First-principles data

Calculations on the gas-phase metathesis reaction Ni(C5H7O2)2 + SiCl4 ⟶ Ni(C5H7O2)Cl + SiCl3OC(CH3)(CHC(CH3)(O)) (acac: acetylacetonate) with PBE0-D3(BJ)//ωB97X-D3(BJ) (remark: not checked against measurements; a ground state's spin is unsure) yield a heat of reaction ΔH at 298 K of 48.7 kJ/mol.